Relaxed structures from a DFT study of Al(CH3CH(CH2)CH3)3 adsorbed on Al/Cu-terminated η2-CuAl(001) (axes b < c < a)

They can include metastable forms and reference structures, such as a clean host or a free molecule. Learned potentials proposed many of the starting structures, and made any amorphous part.

A slab (Al73C12Cu66H27), relaxed in rev-vdW-DF2 with the first 96 atoms held:
178
Lattice="12.7364 0 0 -3.9308 11.6078 0 0 0 30" pbc="T T F"
Al 2.988 1.012 6
Al 9.356 1.012 6
Cu 0.957 2.48 6.026
Cu 7.325 2.48 6.026
Al 1.677 4.881 6
Al 8.045 4.881 6
Cu -0.354 6.35 6.026
Cu 6.015 6.35 6.026
Al 0.367 8.75 6
Al 6.735 8.75 6
Cu -1.664 10.219 6.026
Cu 4.704 10.219 6.026
Al 0.236 0.08 6.053
Al 6.604 0.08 6.053
Al -1.074 3.949 6.053
Al 5.294 3.949 6.053
Al -2.385 7.819 6.053
Al 3.984 7.819 6.053
Cu 3.058 3.192 7.314
Cu 9.426 3.192 7.314
Cu 1.748 7.061 7.314
Cu 8.116 7.061 7.314
Cu 0.438 10.931 7.314
Cu 6.806 10.931 7.314
Cu 5.284 1.789 7.399
Cu 11.652 1.789 7.399
Cu 3.973 5.659 7.399
Cu 10.341 5.659 7.399
Cu 2.663 9.528 7.399
Cu 9.031 9.528 7.399
Al 0.909 2.464 8.638
Al 7.277 2.464 8.638
Al -0.401 6.334 8.638
Al 5.967 6.334 8.638
Al -1.711 10.203 8.638
Al 4.657 10.203 8.638
Al 3.487 1.181 8.86
Al 9.855 1.181 8.86
Al 2.177 5.05 8.86
Al 8.545 5.05 8.86
Al 0.866 8.919 8.86
Al 7.235 8.919 8.86
Al 4.754 3.767 9.083
Al 11.123 3.767 9.083
Al 3.444 7.636 9.083
Al 9.812 7.636 9.083
Al 2.134 11.505 9.083
Al 8.502 11.505 9.083
Cu 1.69 0.572 10.321
Cu 8.059 0.572 10.321
Cu 0.38 4.442 10.321
Cu 6.748 4.442 10.321
Cu -0.93 8.311 10.321
Cu 5.438 8.311 10.321
Cu 2.605 3.039 10.406
Cu 8.974 3.039 10.406
Cu 1.295 6.908 10.406
Cu 7.663 6.908 10.406
Cu -0.015 10.777 10.406
Cu 6.353 10.777 10.406
Al 3.986 1.35 11.72
Al 10.354 1.35 11.72
Al 0.37 2.282 11.668
Al 6.738 2.282 11.668
Cu 4.707 3.75 11.694
Cu 11.075 3.75 11.694
Al 2.676 5.219 11.72
Al 9.044 5.219 11.72
Al -0.941 6.151 11.668
Al 5.427 6.151 11.668
Cu 3.397 7.62 11.694
Cu 9.765 7.62 11.694
Al 1.366 9.088 11.72
Al 7.734 9.088 11.72
Al -2.251 10.02 11.668
Al 4.117 10.02 11.668
Cu 2.086 11.489 11.694
Cu 8.455 11.489 11.694
Cu 1.75 0.593 12.982
Cu 8.119 0.593 12.982
Cu 0.44 4.462 12.982
Cu 6.808 4.462 12.982
Cu -0.87 8.331 12.982
Cu 5.498 8.331 12.982
Cu 2.666 3.059 13.067
Cu 9.034 3.059 13.067
Cu 1.355 6.928 13.067
Cu 7.723 6.928 13.067
Cu 0.045 10.798 13.067
Cu 6.413 10.798 13.067
Al 4.659 3.734 14.305
Al 11.028 3.734 14.305
Al 3.349 7.604 14.305
Al 9.717 7.604 14.305
Al 2.039 11.473 14.305
Al 8.407 11.473 14.305
Al 0.85 2.437 14.541
Al 7.214 2.443 14.545
Al -0.477 6.295 14.515
Al 5.903 6.314 14.548
Al 4.592 10.176 14.537
Al -1.708 10.216 14.627
Al 3.429 1.205 14.752
Al 9.789 1.16 14.778
Al 2.112 5.027 14.772
Al 8.484 5.031 14.777
Al 0.821 8.86 14.791
Al 7.169 8.899 14.767
Cu 5.443 1.83 16.085
Cu 11.804 1.838 16.07
Cu 4.12 5.712 16.081
Cu 10.503 5.71 16.081
Cu -1.399 8.181 16.133
Cu 2.809 9.581 16.058
Cu 9.184 9.579 16.05
Cu 1.234 0.388 16.169
Cu 7.586 0.406 16.169
Cu -0.088 4.279 16.167
Cu 6.278 4.28 16.172
Cu 4.958 8.149 16.186
Al 3.985 3.493 17.146
Al 9.04 7.372 17.117
Al 10.364 3.502 17.161
Al 2.671 7.391 17.186
Al 1.3 11.21 17.154
Al 7.754 11.247 17.162
Cu 3.32 1.103 17.25
Cu 9.698 1.124 17.298
Al 1.335 2.594 17.294
Al 7.699 2.6 17.319
Cu 2.017 4.997 17.282
Cu 8.387 4.99 17.294
Al 0.017 6.487 17.283
Al 6.387 6.473 17.326
Cu 0.683 8.86 17.328
Cu 7.08 8.862 17.28
Al 5.1 10.35 17.291
Al -1.416 10.309 17.688
H -3.764 11.504 19.133
H 2.571 11.293 19.17
H -0.664 6.196 19.279
H -2.805 9.056 19.389
C -2.253 10.003 19.53
Al 0.505 9.014 19.716
H 2.205 1.067 19.996
C -3.226 11.085 20.026
H 3.465 9.154 20.053
H 4.648 10.466 20.295
C 2.561 11.139 20.28
H -0.671 4.023 20.445
H 0.968 4.724 20.414
H 10.027 5.538 20.426
C -0.631 6.211 20.411
H -1.56 9.806 20.38
H 10.215 7.305 20.548
H 7.868 9.715 20.457
H 0.433 11.44 20.533
H 7.817 1.251 20.554
H 6.076 1.643 20.631
C 3.646 10.106 20.584
C 1.438 0.652 20.671
C 1.172 10.632 20.686
C -0.05 4.856 20.816
C 6.833 0.889 20.897
H 0.741 1.463 20.937
C -2.088 6.341 20.852
C 0.226 7.399 20.86
H 1.277 7.066 21.002
C 8.441 10.512 20.959
H 7.732 11.292 21.282
H 1.944 0.323 21.595
H 3.672 9.883 21.665
H 1.17 10.418 21.774
H 0.004 4.781 21.915
H -0.103 7.739 21.86
H 8.908 10.08 21.859
H 6.862 0.815 21.997
H 10.583 6.279 21.951

A slab (Al73C12Cu66H27), relaxed in rev-vdW-DF2 with the first 96 atoms held:
178
Lattice="12.7364 0 0 -3.9308 11.6078 0 0 0 30" pbc="T T F"
Al 2.988 1.012 6
Al 9.356 1.012 6
Cu 0.957 2.48 6.026
Cu 7.325 2.48 6.026
Al 1.677 4.881 6
Al 8.045 4.881 6
Cu -0.354 6.35 6.026
Cu 6.015 6.35 6.026
Al 0.367 8.75 6
Al 6.735 8.75 6
Cu -1.664 10.219 6.026
Cu 4.704 10.219 6.026
Al 0.236 0.08 6.053
Al 6.604 0.08 6.053
Al -1.074 3.949 6.053
Al 5.294 3.949 6.053
Al -2.385 7.819 6.053
Al 3.984 7.819 6.053
Cu 3.058 3.192 7.314
Cu 9.426 3.192 7.314
Cu 1.748 7.061 7.314
Cu 8.116 7.061 7.314
Cu 0.438 10.931 7.314
Cu 6.806 10.931 7.314
Cu 5.284 1.789 7.399
Cu 11.652 1.789 7.399
Cu 3.973 5.659 7.399
Cu 10.341 5.659 7.399
Cu 2.663 9.528 7.399
Cu 9.031 9.528 7.399
Al 0.909 2.464 8.638
Al 7.277 2.464 8.638
Al -0.401 6.334 8.638
Al 5.967 6.334 8.638
Al -1.711 10.203 8.638
Al 4.657 10.203 8.638
Al 3.487 1.181 8.86
Al 9.855 1.181 8.86
Al 2.177 5.05 8.86
Al 8.545 5.05 8.86
Al 0.866 8.919 8.86
Al 7.235 8.919 8.86
Al 4.754 3.767 9.083
Al 11.123 3.767 9.083
Al 3.444 7.636 9.083
Al 9.812 7.636 9.083
Al 2.134 11.505 9.083
Al 8.502 11.505 9.083
Cu 1.69 0.572 10.321
Cu 8.059 0.572 10.321
Cu 0.38 4.442 10.321
Cu 6.748 4.442 10.321
Cu -0.93 8.311 10.321
Cu 5.438 8.311 10.321
Cu 2.605 3.039 10.406
Cu 8.974 3.039 10.406
Cu 1.295 6.908 10.406
Cu 7.663 6.908 10.406
Cu -0.015 10.777 10.406
Cu 6.353 10.777 10.406
Al 3.986 1.35 11.72
Al 10.354 1.35 11.72
Al 0.37 2.282 11.668
Al 6.738 2.282 11.668
Cu 4.707 3.75 11.694
Cu 11.075 3.75 11.694
Al 2.676 5.219 11.72
Al 9.044 5.219 11.72
Al -0.941 6.151 11.668
Al 5.427 6.151 11.668
Cu 3.397 7.62 11.694
Cu 9.765 7.62 11.694
Al 1.366 9.088 11.72
Al 7.734 9.088 11.72
Al -2.251 10.02 11.668
Al 4.117 10.02 11.668
Cu 2.086 11.489 11.694
Cu 8.455 11.489 11.694
Cu 1.75 0.593 12.982
Cu 8.119 0.593 12.982
Cu 0.44 4.462 12.982
Cu 6.808 4.462 12.982
Cu -0.87 8.331 12.982
Cu 5.498 8.331 12.982
Cu 2.666 3.059 13.067
Cu 9.034 3.059 13.067
Cu 1.355 6.928 13.067
Cu 7.723 6.928 13.067
Cu 0.045 10.798 13.067
Cu 6.413 10.798 13.067
Al 4.659 3.734 14.305
Al 11.028 3.734 14.305
Al 3.349 7.604 14.305
Al 9.717 7.604 14.305
Al 2.039 11.473 14.305
Al 8.407 11.473 14.305
Al 0.829 2.428 14.515
Al 7.213 2.443 14.546
Al 5.903 6.307 14.538
Al -1.77 10.173 14.543
Al 4.593 10.181 14.545
Al -0.395 6.347 14.635
Al 3.423 1.157 14.771
Al 9.794 1.162 14.775
Al 2.128 4.99 14.788
Al 8.481 5.027 14.771
Al 0.805 8.943 14.758
Al 7.167 8.9 14.774
Cu 5.431 1.842 16.08
Cu 11.811 1.841 16.081
Cu 4.116 5.713 16.055
Cu 10.497 5.708 16.064
Cu 2.82 9.568 16.086
Cu 9.182 9.577 16.067
Cu 1.223 0.408 16.167
Cu 7.588 0.41 16.169
Cu -0.101 4.315 16.157
Cu 6.268 4.278 16.182
Cu -1.392 8.122 16.187
Cu 4.959 8.144 16.167
Al 10.353 3.503 17.134
Al 9.03 7.366 17.121
Al 1.368 11.234 17.148
Al 3.981 3.524 17.18
Al 2.604 7.34 17.155
Al 7.741 11.238 17.159
Cu 3.33 1.131 17.281
Cu 9.697 1.119 17.29
Al 1.334 2.62 17.274
Al 7.697 2.601 17.323
Cu 1.99 4.993 17.315
Cu 8.384 4.986 17.286
Al 6.395 6.476 17.295
Cu 0.697 8.845 17.261
Cu 7.067 8.864 17.291
Al -1.277 10.339 17.296
Al 5.072 10.339 17.322
Al -0.12 6.448 17.722
H 0.661 2.248 19.243
H 3.916 7.338 19.165
H -2.519 8.36 19.156
H -1.754 5.676 19.502
Al 1.757 5.142 19.703
C -0.798 6.218 19.651
H 4.728 5.155 20.024
C -2.422 8.077 20.22
H 11.263 1.714 20.349
H 11.497 3.475 20.267
H -0.247 5.489 20.293
H 5.965 6.414 20.273
C 3.907 7.173 20.273
H -0.29 8.248 20.253
C 0.623 2.325 20.371
H 0.472 0.146 20.511
H 2.143 0.77 20.547
H 9.514 7.356 20.459
C -1.046 7.479 20.51
C 4.95 6.094 20.563
H 1.799 7.562 20.555
H 5.3 8.838 20.559
C -0.85 2.546 20.711
C 2.502 6.718 20.685
H 3.577 9.296 20.651
C 1.514 3.49 20.81
H -2.599 8.993 20.808
C 1.111 0.967 20.878
H 2.564 3.136 20.894
C 4.305 8.509 20.904
H 4.97 5.861 21.641
H 11.757 2.622 21.804
H 1.233 3.802 21.834
H 2.506 6.487 21.769
H 1.095 0.946 21.98
C -0.924 7.171 22.006
H 4.337 8.421 22.003
H -1.672 6.417 22.303
H 0.072 6.776 22.255
H -1.092 8.074 22.615

A slab (Al73C12Cu66H27), relaxed in rev-vdW-DF2 with the first 96 atoms held:
178
Lattice="12.7364 0 0 -3.9308 11.6078 0 0 0 30" pbc="T T F"
Al 2.988 1.012 6
Al 9.356 1.012 6
Cu 0.957 2.48 6.026
Cu 7.325 2.48 6.026
Al 1.677 4.881 6
Al 8.045 4.881 6
Cu -0.354 6.35 6.026
Cu 6.015 6.35 6.026
Al 0.367 8.75 6
Al 6.735 8.75 6
Cu -1.664 10.219 6.026
Cu 4.704 10.219 6.026
Al 0.236 0.08 6.053
Al 6.604 0.08 6.053
Al -1.074 3.949 6.053
Al 5.294 3.949 6.053
Al -2.385 7.819 6.053
Al 3.984 7.819 6.053
Cu 3.058 3.192 7.314
Cu 9.426 3.192 7.314
Cu 1.748 7.061 7.314
Cu 8.116 7.061 7.314
Cu 0.438 10.931 7.314
Cu 6.806 10.931 7.314
Cu 5.284 1.789 7.399
Cu 11.652 1.789 7.399
Cu 3.973 5.659 7.399
Cu 10.341 5.659 7.399
Cu 2.663 9.528 7.399
Cu 9.031 9.528 7.399
Al 0.909 2.464 8.638
Al 7.277 2.464 8.638
Al -0.401 6.334 8.638
Al 5.967 6.334 8.638
Al -1.711 10.203 8.638
Al 4.657 10.203 8.638
Al 3.487 1.181 8.86
Al 9.855 1.181 8.86
Al 2.177 5.05 8.86
Al 8.545 5.05 8.86
Al 0.866 8.919 8.86
Al 7.235 8.919 8.86
Al 4.754 3.767 9.083
Al 11.123 3.767 9.083
Al 3.444 7.636 9.083
Al 9.812 7.636 9.083
Al 2.134 11.505 9.083
Al 8.502 11.505 9.083
Cu 1.69 0.572 10.321
Cu 8.059 0.572 10.321
Cu 0.38 4.442 10.321
Cu 6.748 4.442 10.321
Cu -0.93 8.311 10.321
Cu 5.438 8.311 10.321
Cu 2.605 3.039 10.406
Cu 8.974 3.039 10.406
Cu 1.295 6.908 10.406
Cu 7.663 6.908 10.406
Cu -0.015 10.777 10.406
Cu 6.353 10.777 10.406
Al 3.986 1.35 11.72
Al 10.354 1.35 11.72
Al 0.37 2.282 11.668
Al 6.738 2.282 11.668
Cu 4.707 3.75 11.694
Cu 11.075 3.75 11.694
Al 2.676 5.219 11.72
Al 9.044 5.219 11.72
Al -0.941 6.151 11.668
Al 5.427 6.151 11.668
Cu 3.397 7.62 11.694
Cu 9.765 7.62 11.694
Al 1.366 9.088 11.72
Al 7.734 9.088 11.72
Al -2.251 10.02 11.668
Al 4.117 10.02 11.668
Cu 2.086 11.489 11.694
Cu 8.455 11.489 11.694
Cu 1.75 0.593 12.982
Cu 8.119 0.593 12.982
Cu 0.44 4.462 12.982
Cu 6.808 4.462 12.982
Cu -0.87 8.331 12.982
Cu 5.498 8.331 12.982
Cu 2.666 3.059 13.067
Cu 9.034 3.059 13.067
Cu 1.355 6.928 13.067
Cu 7.723 6.928 13.067
Cu 0.045 10.798 13.067
Cu 6.413 10.798 13.067
Al 4.659 3.734 14.305
Al 11.028 3.734 14.305
Al 3.349 7.604 14.305
Al 9.717 7.604 14.305
Al 2.039 11.473 14.305
Al 8.407 11.473 14.305
Al 0.85 2.437 14.541
Al 7.214 2.443 14.544
Al -0.478 6.295 14.515
Al 5.903 6.314 14.548
Al 4.592 10.176 14.537
Al -1.708 10.217 14.627
Al 3.429 1.205 14.751
Al 9.788 1.16 14.777
Al 2.112 5.027 14.772
Al 8.484 5.031 14.777
Al 0.821 8.86 14.792
Al 7.169 8.899 14.766
Cu 9.184 9.579 16.05
Cu 5.443 1.831 16.084
Cu 11.803 1.838 16.07
Cu 4.12 5.712 16.081
Cu 10.503 5.71 16.081
Cu -1.399 8.181 16.133
Cu 2.808 9.582 16.059
Cu 1.234 0.389 16.169
Cu 7.586 0.406 16.169
Cu -0.088 4.279 16.167
Cu 6.277 4.28 16.172
Cu 4.957 8.149 16.186
Al 3.985 3.493 17.146
Al 9.039 7.373 17.117
Cu 3.319 1.103 17.25
Al 10.364 3.502 17.161
Al 2.671 7.392 17.187
Al 1.3 11.211 17.156
Al 7.753 11.247 17.161
Cu 9.698 1.125 17.298
Al 1.335 2.594 17.294
Al 7.699 2.601 17.318
Cu 2.017 4.998 17.283
Cu 8.387 4.991 17.293
Al 0.017 6.488 17.284
Al 6.387 6.474 17.326
Cu 0.682 8.861 17.33
Cu 7.079 8.862 17.28
Al 5.099 10.351 17.292
Al -1.418 10.311 17.688
H -3.77 11.503 19.13
H 2.526 11.332 19.162
H -0.655 6.199 19.281
H -2.812 9.057 19.384
C -2.26 10.003 19.529
Al 0.498 9.022 19.717
H 2.195 1.07 19.997
C -3.233 11.085 20.024
H 3.474 9.226 20.065
H 4.624 10.572 20.287
C 2.52 11.188 20.274
H 0.979 4.739 20.427
H 10.035 5.531 20.422
C -0.627 6.216 20.414
H -1.57 9.803 20.381
H 7.73 1.339 20.53
H -0.656 4.028 20.452
H 10.212 7.3 20.539
H 7.86 9.714 20.453
H 0.389 11.441 20.541
H 5.978 1.684 20.6
C 3.633 10.188 20.585
C 1.428 0.653 20.67
C 1.146 10.649 20.687
C -0.041 4.865 20.824
C -2.087 6.339 20.848
C 6.755 0.954 20.876
H 0.729 1.462 20.935
C 0.221 7.409 20.865
H 1.272 7.083 21.015
C 8.432 10.511 20.955
H 7.723 11.29 21.278
H 1.933 0.324 21.594
H 3.669 9.979 21.668
H 1.156 10.432 21.774
H 0.008 4.792 21.923
H 10.579 6.28 21.947
H -0.117 7.752 21.861
H 8.899 10.079 21.855
H 6.784 0.893 21.977

A slab (Al73C12Cu66H27), relaxed in rev-vdW-DF2 with the first 96 atoms held:
178
Lattice="12.7364 0 0 -3.9308 11.6078 0 0 0 30" pbc="T T F"
Al 2.988 1.012 6
Al 9.356 1.012 6
Cu 0.957 2.48 6.026
Cu 7.325 2.48 6.026
Al 1.677 4.881 6
Al 8.045 4.881 6
Cu -0.354 6.35 6.026
Cu 6.015 6.35 6.026
Al 0.367 8.75 6
Al 6.735 8.75 6
Cu -1.664 10.219 6.026
Cu 4.704 10.219 6.026
Al 0.236 0.08 6.053
Al 6.604 0.08 6.053
Al -1.074 3.949 6.053
Al 5.294 3.949 6.053
Al -2.385 7.819 6.053
Al 3.984 7.819 6.053
Cu 3.058 3.192 7.314
Cu 9.426 3.192 7.314
Cu 1.748 7.061 7.314
Cu 8.116 7.061 7.314
Cu 0.438 10.931 7.314
Cu 6.806 10.931 7.314
Cu 5.284 1.789 7.399
Cu 11.652 1.789 7.399
Cu 3.973 5.659 7.399
Cu 10.341 5.659 7.399
Cu 2.663 9.528 7.399
Cu 9.031 9.528 7.399
Al 0.909 2.464 8.638
Al 7.277 2.464 8.638
Al -0.401 6.334 8.638
Al 5.967 6.334 8.638
Al -1.711 10.203 8.638
Al 4.657 10.203 8.638
Al 3.487 1.181 8.86
Al 9.855 1.181 8.86
Al 2.177 5.05 8.86
Al 8.545 5.05 8.86
Al 0.866 8.919 8.86
Al 7.235 8.919 8.86
Al 4.754 3.767 9.083
Al 11.123 3.767 9.083
Al 3.444 7.636 9.083
Al 9.812 7.636 9.083
Al 2.134 11.505 9.083
Al 8.502 11.505 9.083
Cu 1.69 0.572 10.321
Cu 8.059 0.572 10.321
Cu 0.38 4.442 10.321
Cu 6.748 4.442 10.321
Cu -0.93 8.311 10.321
Cu 5.438 8.311 10.321
Cu 2.605 3.039 10.406
Cu 8.974 3.039 10.406
Cu 1.295 6.908 10.406
Cu 7.663 6.908 10.406
Cu -0.015 10.777 10.406
Cu 6.353 10.777 10.406
Al 3.986 1.35 11.72
Al 10.354 1.35 11.72
Al 0.37 2.282 11.668
Al 6.738 2.282 11.668
Cu 4.707 3.75 11.694
Cu 11.075 3.75 11.694
Al 2.676 5.219 11.72
Al 9.044 5.219 11.72
Al -0.941 6.151 11.668
Al 5.427 6.151 11.668
Cu 3.397 7.62 11.694
Cu 9.765 7.62 11.694
Al 1.366 9.088 11.72
Al 7.734 9.088 11.72
Al -2.251 10.02 11.668
Al 4.117 10.02 11.668
Cu 2.086 11.489 11.694
Cu 8.455 11.489 11.694
Cu 1.75 0.593 12.982
Cu 8.119 0.593 12.982
Cu 0.44 4.462 12.982
Cu 6.808 4.462 12.982
Cu -0.87 8.331 12.982
Cu 5.498 8.331 12.982
Cu 2.666 3.059 13.067
Cu 9.034 3.059 13.067
Cu 1.355 6.928 13.067
Cu 7.723 6.928 13.067
Cu 0.045 10.798 13.067
Cu 6.413 10.798 13.067
Al 4.659 3.734 14.305
Al 11.028 3.734 14.305
Al 3.349 7.604 14.305
Al 9.717 7.604 14.305
Al 2.039 11.473 14.305
Al 8.407 11.473 14.305
Al 0.85 2.442 14.546
Al 7.206 2.442 14.531
Al -0.465 6.309 14.547
Al 5.901 6.319 14.547
Al -1.771 10.183 14.553
Al 4.654 10.19 14.612
Al 3.426 1.157 14.781
Al 9.793 1.191 14.752
Al 2.108 5.03 14.784
Al 8.476 5.032 14.775
Al 0.802 8.899 14.775
Al 7.196 8.867 14.76
Cu 7.596 0.384 16.14
Cu 5.446 1.84 16.093
Cu 11.798 1.835 16.053
Cu 4.125 5.705 16.079
Cu 10.488 5.706 16.081
Cu 2.815 9.582 16.066
Cu 9.179 9.585 16.085
Cu 1.207 0.41 16.183
Cu -0.096 4.274 16.18
Cu 6.276 4.277 16.178
Cu -1.408 8.149 16.174
Cu 4.95 8.181 16.207
Al 2.652 7.361 17.121
Al 9.031 7.379 17.149
Al 1.353 11.236 17.133
Al 3.991 3.505 17.169
Al 10.358 3.493 17.164
Al 7.682 11.237 17.153
Cu 3.321 1.123 17.298
Cu 9.683 1.119 17.256
Al 1.323 2.599 17.326
Al 7.717 2.593 17.297
Cu 2.01 4.984 17.303
Cu 8.382 4.99 17.291
Al 0.006 6.468 17.329
Al 6.384 6.484 17.303
Cu 0.696 8.859 17.292
Cu 7.053 8.88 17.269
Al -1.303 10.341 17.334
Al 5.013 10.336 17.62
H 3.689 9.375 19.025
H 12.152 1.395 19.34
H 6.862 1.903 19.349
Al 9.079 0.601 19.616
C 4.114 10.217 19.618
H 3.192 10.812 19.778
H 10.561 3.167 20.047
C 7.577 1.811 20.206
H 5.218 7.663 20.157
H 6.504 8.887 20.181
H 8.01 2.826 20.328
C 11.885 1.457 20.418
H -0.51 3.62 20.494
H 7.237 11.025 20.547
H 4.901 2.428 20.633
C 10.767 0.438 20.692
C 11.422 2.891 20.684
C 5.634 8.505 20.738
H 0.782 0.126 20.991
H 1.231 1.85 20.979
C 4.57 9.579 20.955
H 2.888 8.199 21.091
C 0.419 1.142 21.214
H 6.287 0.484 21.331
C 6.709 1.503 21.442
C 5.526 2.474 21.54
H 5.888 3.51 21.648
H 5.009 10.357 21.605
H 11.097 3.007 21.732
H 5.99 8.106 21.7
C 3.36 8.994 21.694
H 10.497 0.503 21.767
H 2.597 9.763 21.891
H 0.223 1.198 22.298
H 4.884 2.245 22.405
H 8.352 0.79 22.709
C 7.54 1.532 22.727
H 3.66 8.557 22.659
H 8 2.525 22.864
H 6.914 1.326 23.609

A slab (Al73C12Cu66H27), relaxed in rev-vdW-DF2 with the first 96 atoms held:
178
Lattice="12.7364 0 0 -3.9308 11.6078 0 0 0 30" pbc="T T F"
Al 2.988 1.012 6
Al 9.356 1.012 6
Cu 0.957 2.48 6.026
Cu 7.325 2.48 6.026
Al 1.677 4.881 6
Al 8.045 4.881 6
Cu -0.354 6.35 6.026
Cu 6.015 6.35 6.026
Al 0.367 8.75 6
Al 6.735 8.75 6
Cu -1.664 10.219 6.026
Cu 4.704 10.219 6.026
Al 0.236 0.08 6.053
Al 6.604 0.08 6.053
Al -1.074 3.949 6.053
Al 5.294 3.949 6.053
Al -2.385 7.819 6.053
Al 3.984 7.819 6.053
Cu 3.058 3.192 7.314
Cu 9.426 3.192 7.314
Cu 1.748 7.061 7.314
Cu 8.116 7.061 7.314
Cu 0.438 10.931 7.314
Cu 6.806 10.931 7.314
Cu 5.284 1.789 7.399
Cu 11.652 1.789 7.399
Cu 3.973 5.659 7.399
Cu 10.341 5.659 7.399
Cu 2.663 9.528 7.399
Cu 9.031 9.528 7.399
Al 0.909 2.464 8.638
Al 7.277 2.464 8.638
Al -0.401 6.334 8.638
Al 5.967 6.334 8.638
Al -1.711 10.203 8.638
Al 4.657 10.203 8.638
Al 3.487 1.181 8.86
Al 9.855 1.181 8.86
Al 2.177 5.05 8.86
Al 8.545 5.05 8.86
Al 0.866 8.919 8.86
Al 7.235 8.919 8.86
Al 4.754 3.767 9.083
Al 11.123 3.767 9.083
Al 3.444 7.636 9.083
Al 9.812 7.636 9.083
Al 2.134 11.505 9.083
Al 8.502 11.505 9.083
Cu 1.69 0.572 10.321
Cu 8.059 0.572 10.321
Cu 0.38 4.442 10.321
Cu 6.748 4.442 10.321
Cu -0.93 8.311 10.321
Cu 5.438 8.311 10.321
Cu 2.605 3.039 10.406
Cu 8.974 3.039 10.406
Cu 1.295 6.908 10.406
Cu 7.663 6.908 10.406
Cu -0.015 10.777 10.406
Cu 6.353 10.777 10.406
Al 3.986 1.35 11.72
Al 10.354 1.35 11.72
Al 0.37 2.282 11.668
Al 6.738 2.282 11.668
Cu 4.707 3.75 11.694
Cu 11.075 3.75 11.694
Al 2.676 5.219 11.72
Al 9.044 5.219 11.72
Al -0.941 6.151 11.668
Al 5.427 6.151 11.668
Cu 3.397 7.62 11.694
Cu 9.765 7.62 11.694
Al 1.366 9.088 11.72
Al 7.734 9.088 11.72
Al -2.251 10.02 11.668
Al 4.117 10.02 11.668
Cu 2.086 11.489 11.694
Cu 8.455 11.489 11.694
Cu 1.75 0.593 12.982
Cu 8.119 0.593 12.982
Cu 0.44 4.462 12.982
Cu 6.808 4.462 12.982
Cu -0.87 8.331 12.982
Cu 5.498 8.331 12.982
Cu 2.666 3.059 13.067
Cu 9.034 3.059 13.067
Cu 1.355 6.928 13.067
Cu 7.723 6.928 13.067
Cu 0.045 10.798 13.067
Cu 6.413 10.798 13.067
Al 4.659 3.734 14.305
Al 11.028 3.734 14.305
Al 3.349 7.604 14.305
Al 9.717 7.604 14.305
Al 2.039 11.473 14.305
Al 8.407 11.473 14.305
Al 0.85 2.437 14.541
Al 7.214 2.443 14.545
Al -0.478 6.295 14.515
Al 5.903 6.314 14.548
Al 4.592 10.176 14.537
Al -1.708 10.216 14.627
Al 3.429 1.205 14.752
Al 9.788 1.16 14.778
Al 2.112 5.027 14.772
Al 8.484 5.03 14.777
Al 0.821 8.86 14.791
Al 7.169 8.899 14.766
Cu 9.184 9.579 16.049
Cu 5.443 1.83 16.085
Cu 11.804 1.838 16.071
Cu 4.12 5.712 16.081
Cu 10.503 5.71 16.081
Cu -1.399 8.181 16.133
Cu 2.808 9.581 16.058
Cu 1.234 0.388 16.169
Cu 7.586 0.406 16.169
Cu -0.088 4.278 16.167
Cu 6.278 4.28 16.173
Cu 4.957 8.149 16.186
Al 3.985 3.493 17.146
Al 9.039 7.372 17.117
Al 10.364 3.501 17.161
Al 2.671 7.391 17.187
Al 1.3 11.21 17.155
Al 7.753 11.246 17.162
Cu 3.319 1.102 17.251
Cu 9.698 1.124 17.298
Al 1.335 2.594 17.294
Al 7.699 2.6 17.319
Cu 2.017 4.997 17.282
Cu 8.387 4.99 17.294
Al 0.017 6.487 17.283
Al 6.387 6.473 17.326
Cu 0.682 8.86 17.329
Cu 7.08 8.861 17.279
Al 5.099 10.35 17.292
Al -1.417 10.309 17.689
H -3.775 11.492 19.129
H 2.55 11.308 19.169
H -0.663 6.194 19.278
H -2.805 9.048 19.386
C -2.259 9.998 19.528
Al 0.507 9.009 19.717
H 2.184 1.064 20.001
C -3.238 11.075 20.023
H 3.476 9.186 20.06
H 4.64 10.518 20.293
C 2.543 11.158 20.28
H -0.668 4.019 20.441
H 0.97 4.723 20.412
H 10.029 5.532 20.425
C -0.63 6.207 20.411
H 7.86 9.696 20.446
H -1.565 9.805 20.378
H 7.772 1.292 20.546
H 0.412 11.43 20.541
H 6.025 1.657 20.621
H 10.215 7.299 20.551
C 3.644 10.143 20.586
C 1.417 0.644 20.673
C 1.162 10.631 20.69
C -0.047 4.852 20.814
C 6.794 0.916 20.891
H 0.715 1.451 20.938
C -2.087 6.335 20.852
C 0.225 7.395 20.862
H 1.276 7.063 21.007
C 8.428 10.494 20.951
H 7.714 11.27 21.274
H 1.922 0.316 21.597
H 3.676 9.926 21.667
H 1.167 10.414 21.777
H 0.006 4.775 21.912
H -0.107 7.736 21.86
H 8.894 10.062 21.852
H 6.824 0.847 21.991
H 10.584 6.27 21.951
